2×1 reconstructed Si0.5Ge0.5(100) surface, each dimer atom bearing one H, with O added at a density of 13.1 per square nanometre, recoil ejection of SiO2(OH)2 from the surface, kick along the outward normal to the group SiO2(OH)2 as a whole with ligands that it shared with its neighbours, which has 1 O-Ge and 1 O-Si bonds to the surface and whose Si lies 1.80 Å below the highest atom, 1.22 nm² cell at 0 K, one trajectory after a recoil of 12.43 eV, the departing fragment being the kicked atoms with any ligands that hung on them, less any that have broken away; r2SCAN molecular dynamics (remark: may be off, as the trajectory didn't conserve energy well); magnetic moment within the departing fragment's atomic spheres at 11.8 fs: 0.00 μB; magnetic moment within the departing fragment's atomic spheres at 23.8 fs: 0.00 μB; magnetic moment within the departing fragment's atomic spheres at 40.3 fs: 0.00 μB; magnetic moment within the departing fragment's atomic spheres at 65.54 fs: 0.00 μB; magnetic moment within the departing fragment's atomic spheres at 112.96 fs: 0.00 μB; magnetic moment within the departing fragment's atomic spheres at 164.82 fs: 0.00 μB
non-crystalline Si3N4 with NH2 and NH, rearranged, then with added HCl at an areal density of 0.9 nm⁻², recoil ejection of SiCl from the surface, kick along the outward normal to the group SiCl as a whole, which has 3 Si-N bonds to the surface and whose Si lies 2.31 Å below the highest atom, 1.16 nm² cell at 0 K, one trajectory after a recoil of 31.97 eV, the departing fragment being the kicked atoms with any ligands that hung on them, less any that have broken away; r2SCAN molecular dynamics (remark: a learned potential made the glass); magnetic moment within the departing fragment's atomic spheres at 5.5 fs: 0.00 μB; magnetic moment within the departing fragment's atomic spheres at 11.09 fs: 0.00 μB; magnetic moment within the departing fragment's atomic spheres at 16.8 fs: 0.42 μB; magnetic moment within the departing fragment's atomic spheres at 23.55 fs: 0.11 μB; magnetic moment within the departing fragment's atomic spheres at 30.45 fs: 0.00 μB; magnetic moment within the departing fragment's atomic spheres at 37.57 fs: 0.04 μB
fluorinated monoclinic HfO2(-111), with 18.3 F per nm², then modified (O replaced by 2 F: 2.3 per nm²), recoil ejection of HfF2 from the surface, kick along the outward normal to the group HfF2 as a whole, which has 5 Hf-F bonds to the surface and whose Hf lies 1.52 Å below the highest atom, 1.31 nm² cell at 0 K, one trajectory after a recoil of 10.04 eV, the departing fragment being the kicked atoms with any ligands that hung on them, less any that have broken away; r2SCAN molecular dynamics (remark: may be off, as the trajectory didn't conserve energy well); magnetic moment within the departing fragment's atomic spheres at 20.04 fs: 0.00 μB; magnetic moment within the departing fragment's atomic spheres at 38.04 fs: 0.00 μB; magnetic moment within the departing fragment's atomic spheres at 59.04 fs: 0.00 μB; magnetic moment within the departing fragment's atomic spheres at 89.04 fs: 0.00 μB; magnetic moment within the departing fragment's atomic spheres at 130.93 fs: 0.00 μB; magnetic moment within the departing fragment's atomic spheres at 177.77 fs: 0.00 μB